DFT results

When the loss of one O atom from adsorbed CO2 to the Mo(110) surface, leaving CO* and O* is calculated with harmonic transition-state theory on optB88-vdW//rev-vdW-DF2 (remark: the same calculation in rev-vdW-DF2 missed its lab check on barriers), the log10 k_f(200 °C) in s⁻¹ is 11.2, the log10 k_f(300 °C) in s⁻¹ is 11.7, the log10 k_f(400 °C) in s⁻¹ is 12.0, the lg(k_rev/s⁻¹) at 300 °C, site-normalised, unit coverages is -2.8 and the log₁₀ of the surface reaction probability per collision from the gas phase at 300 °C is 0.0.

When the elementary step CF* -> C* + F* on the Ru(0001) surface is calculated with harmonic transition-state theory on rev-vdW-DF2 (remark: this method missed its lab check on barriers), the log10 k_f(200 °C) in s⁻¹ is 2.9, the log10 k_f(300 °C) in s⁻¹ is 4.6, the log10 k_f(400 °C) in s⁻¹ is 5.9 and the lg(k_rev/s⁻¹) at 300 °C, site-normalised, unit coverages is 1.3.

When the reaction CH2* + O* → CH* + OH* on Rh(211) is calculated with harmonic transition-state theory on rev-vdW-DF2 (remark: this method missed its lab check on barriers), the log₁₀(k_1/s⁻¹), forward step, per site with θ = 1 for each adsorbed reactant, T = 200 °C is 4.0, the log₁₀(k_1/s⁻¹), forward step, per site with θ = 1 for each adsorbed reactant, T = 300 °C is 5.4, the log₁₀(k_1/s⁻¹), forward step, per site with θ = 1 for each adsorbed reactant, T = 400 °C is 6.5 and the lg(k_rev/s⁻¹) at 300 °C, site-normalised, unit coverages is -0.1.